Calculated properties

MACE-MPA-0 (machine-learned potential) run on TiNbO4 (space group I-4m2) finished: cell volume per atom = 13 Å³ per atom